Crystal  Symmetry  Method  V/N [Å3/atom]
MgRuO4  P2/c, #13  MACE-MPA-0 (machine-learned potential)  11.2